DFT results

compound; symmetry; case; method; remark; result
monoclinic Hf0.5Zr0.5O2 (P21/c) (001) surface; -; with water at a chemical potential of -1.5 eV from a free molecule's energy at 0 K, lowest termination found; r2SCAN+rVV10; not checked against measurements; water coverage 3.8 H2O per nm²
reaction Ru(C6H6)(chd)* → Ru(cyclo[CCHCHCHCHCH])(chd)* + H* on Ru(0001) precovered with 1.3 chd per nm²; -; 1.59 nm² cell, chd: 1,3-cyclohexadiene; harmonic transition-state theory on rev-vdW-DF2; "this method missed its lab check on clean surfaces' barriers; the search may have missed a lower arrangement of the layer; any barrier to entering the layer is left out; may be too fast, as any rise to the separated fragments isn't counted"; log10 of the reactive sticking coefficient at 300 °C, neglecting site blocking by the layer 0.0
InAs; -; Ta_In; DFT-HSE06; -; "Ta–As nearest-neighbour bond length for charge +2 2.49 Å; tantalum displacement from the lattice site in the +2 charge state 0.06 Å"
interstitial C at the coincidence interface of C54 TiSi2(001) with bcc Ta(110); -; one solute per 1.18 nm² of interface, 6:15 commensurate surface cells, twist angle 10.7°, in-plane strains of 1.6% and 0.2% in Ta, axes chosen so that a < b < c; RPBE; "not checked against measurements; an idealized interface, with no sites tried inside the Ta"; segregation energy for the energetically preferred site, interstitial solute in bulk TiSi2 as reference (negative = stable segregation) -3.13 eV
2H-MoS2; P63/mmc; Ta_Mo–N_S pair, 2H polytype, at the measured lattice, charge 0, Cs symmetry, local vibrational mode: the highest of 4, mainly a stretch of Ta-N; DFT-HSE06; -; mode frequency (harmonic) 623 cm-1
Mo(110) with 0.9 F/nm² on the terrace; -; etch step *MoOF + *F → MoOF2(g) (the Mo is an adatom, and takes F from the terrace), A = 1.12 nm² per surface cell; transition-state theory on rev-vdW-DF2//r2SCAN+rVV10; "not checked against measurements; the products lie above the transition state"; "log10[k(25 °C)/s⁻¹] for crossing the barrier -0.5; log10[k(250 °C)/s⁻¹] for crossing the barrier 5.3; log10[k(600 °C)/s⁻¹] for crossing the barrier 8.4"
gas-phase reaction WOCl4(OMe2) → WOCl4 + Me2O; -; -; a collision-limit estimate on r2SCAN-D4//PBE0-D3(BJ); "not checked against measurements; at the collision or kT/h limit"; upper-bound log10 k(p→∞) at 400 °C, with k in s⁻¹ 13.1
gaseous MnH(CO)5; -; -; PBE0-D3(BJ); -; "R(Mn-H), central atom-ligand 1.561 Å; R(Mn-C), central atom-ligand 1.829 Å; IAO atomic charge at the Mn centre 0.40 e; q(Mn) of the central atom from Bader analysis 0.93 e"
SiHF3 adsorbed on δ-Ni2Si(100) (b < a < c setting) with Ni termination; -; -; optB88-vdW//rev-vdW-DF2; "the same calculation in rev-vdW-DF2 missed its lab check; some starts fell apart, so it may be short-lived"; "adsorbate binding energy (negative = attractive) -0.99 eV; formation energy referenced to gas-phase HF, SiH4 and H2 -5.06 eV"
bridged organosilica glass (SiCOH) with 25% CH2 and 75% O bridges (simulated as Si32C16O48H32); -; reaction Si-O + H2 → Si-H + H-O of one molecule with one Si-O bond, one bond selected for low E_TS, r = 1.63 Å, θ(Si–O–Si) = 138°, nearest neighbors of attacked Si: 3 O and 1 C, of leaving O: 2 Si; rev-vdW-DF2 on r2SCAN+rVV10 geometries; "the same calculation in r2SCAN+rVV10 missed its lab check on reaction energies; the glass is a bond-switching model"; ΔE_rxn (vs. free molecule + empty glass, negative = favourable) 1.09 eV
surface reaction H2(ads) + Cl(ads) → HCl(ads) + H(ads) on Rh(111) bearing 4.0 preadsorbed Cl per nm²; -; lateral cell area: 1.01 nm²; r2SCAN+rVV10//rev-vdW-DF2; "the same calculation in rev-vdW-DF2 missed its lab check on clean surfaces' barriers; a stray imaginary mode, so a lower structure may lie near; DFT didn't follow the whole path; the slab's lower magnetic state isn't used; the top lies below the separated reactants or products"; barrier height from the separately adsorbed reactants 0.65 eV
a-InGaZnO4 (cooling rate 270 K/ps); -; O atom (bonded to 1 In and 3 Ga at 1.86 to 2.20 Å), pristine, quenched model 2; HSE06 on r2SCAN geometries; "such values missed their lab check; a learned potential made the glass"; ¹⁷O quadrupolar coupling constant C_Q 2.57 MHz
Be-substituted rocksalt MgO (1 Be_Mg per 16-f.u. cell); -; (001) film coherently strained by +2% in plane, Cm space group; r2SCAN+rVV10; not checked against measurements; "mean distance between magnesium and its coordinating neighbours 2.102 Å; minimum bond length around Mg 2.015 Å; Mg-site ECoN 5.9; maximum magnesium offset with respect to its site in the ideal structure 0.10 Å; mean distance between beryllium and its coordinating neighbours 1.659 Å; minimum bond length around Be 1.657 Å"
a-Al2O3 slab with 7.2 surface OH per nm²; -; "bis(ethylbenzene)molybdenum adsorbed on a full inhibitor layer of acetylacetone (enol) (bound by Hacac + OH* → C5H7O2* + H2O; 3.6 per nm²), surface cell area 1.11 nm², p = 10 Pa"; transition-state theory on r2SCAN+rVV10; "not checked against measurements; crowded by its periodic images; one patch of a glass that a learned potential made; the slab has a lower form; with estimated vibrations"; log10 θ_eq of the intact molecule at 250 °C, neglecting reactions -7.5
lone Pd adatom on a suspended 1H-MoS2 sheet, one layer thick, with a 21.8° tilt boundary of pentagons and heptagons with S-S bonds; -; -; RPBE on r2SCAN+rVV10 geometries; "not checked against measurements; assumes that the spin changes freely; leaving the opening costs more"; ΔE‡ for passage through the sheet from the most stable site 1.03 eV
bare Ir(111) surface; -; Ti atom (bonded to 4 N, and to Ir of the surface) of intact adsorbed Ti(NMe2)4, areal coverage of 0.98 per square nanometer; PBEsol ΔSCF on r2SCAN+rVV10 geometries; "its lab check passed, but had no case like this; its calibration, in a metal, may not carry over; less sure for a transition metal in a compound"; Fermi-referenced Ti 2p3/2 XPS binding energy calibrated to a single measured peak 455.04 eV
isolated Y⁰–Tc⁰ atom pair; -; b = 0 trajectory on the lowest electronic state found, as a function of relative translational energy; scalar-relativistic PBE0; not checked against measurements; "distance of closest approach at 1000 eV 0.660 Å; distance of closest approach at 3000 eV 0.470 Å"
silver diffusion along the Σ5 (210)[001] symmetric tilt grain boundary in fcc copper; -; -; DFT-r2SCAN; this method missed its lab check; "Ag_Cu–V_Cu pair migration barrier along [001] 1.11 eV; Ag_Cu–V_Cu pair migration barrier along [1-20] 1.11 eV; diffusion barrier of the Ag interstitial or interstitialcy along [001] 1.35 eV; diffusion barrier of the Ag interstitial or interstitialcy along [1-20] 1.42 eV"
the reaction AlCl3F* → AlCl3* + F* on Al/Ir-terminated IrAl(110); -; -; harmonic transition-state theory on rev-vdW-DF2; "this method missed its lab check on barriers; a lower path, on which other bonds change too, may exist; only an estimate, as no saddle converged"; "lg(k_fwd/s⁻¹) at 200 °C 2.9; lg(k_fwd/s⁻¹) at 300 °C 4.6; lg(k_fwd/s⁻¹) at 400 °C 5.8; log₁₀(k_−1/s⁻¹), reverse step, per site with θ = 1 for each reacting adsorbate, T = 300 °C 6.5"
As2Se3 with an amorphous structure; -; reaction As-Se + H2O → As-OH + H-Se of one molecule with one As-Se bond, single typical site: bond length 2.43 Å, As under attack with 3 Se neighbors, departing Se with 2 As neighbors and a bond angle of 98°; PBE0-D3(BJ) on r2SCAN+rVV10 geometries; a learned potential made the glass; "calculated gamma-point energy gap of the simulation cell before exposure to the molecule 2.40 eV; calculated HOMO–LUMO gap of the reactant-complex cell at Γ 2.38 eV; calculated Γ-point band gap of the cell at the transition state 2.20 eV; calculated supercell band gap at Γ in the product state 2.25 eV"
germanium monolayer on silicon (001)-(2×1), hydrogen-passivated away from the reaction site; -; "reaction SiHCl* → Si* + HCl(g) (elimination from an adsorbed fragment; the group's Cl leaves with one of its own H atoms) bridging neighbouring atoms of two dimers in one row (Ge and Ge), lateral cell area of 2.36 nm²"; transition-state theory on HSE06-D3(BJ)//r2SCAN+rVV10 with a CCSD(T) cluster correction; not checked against measurements; "lg(k/s⁻¹) at 400 °C -6.9; lg(k/s⁻¹) at 600 °C -2.1; lg(k/s⁻¹) at 800 °C 0.9; lg(k/s⁻¹) at 1000 °C 3.0"
gaseous Ni(OH)⁻; -; triplet, anion of: hydroxonickel; ωB97X-D3(BJ); a ground state's spin is unsure; "harm. freq. (mode 1/3, ascending) 495 cm-1; harm. freq. (mode 2/3, ascending) 637 cm-1; harm. freq. (mode 3/3, ascending) 3835 cm-1"
GaAs; F-43m; interstitial Li at the coherent twin boundary on (111), rotation twin, q = +1; r2SCAN (VASP); -; "Bader charge of Li at the lowest-energy site in the fault 0.9 e; distance from Li to its nearest As neighbour at the most energetically favourable site in the fault 2.636 Å; Q_Bader(Li), far from the fault 0.9 e; distance from Li to its nearest As neighbor in the bulk-like region far from the fault 2.497 Å"
a-In-Zn-O (cation ratio In:Zn = 1:3); -; "O atom (bonded to 1 In and 3 Zn; 3.06 Å from the defect) (the higher in coupling of 2 such) at an O vacancy (charge +2; the missing O was bonded to 1 In and 3 Zn; nearest metals In at 2.1 Å, Zn at 2.3 Å, Zn at 2.7 Å, Zn at 3.1 Å and Zn at 3.2 Å)"; DFT-r2SCAN; "such values missed their lab check; a learned potential made the glass"; "¹⁷O quadrupolar coupling constant C_Q 3.00 MHz; asymmetry η_Q of the quadrupole coupling tensor 0.48"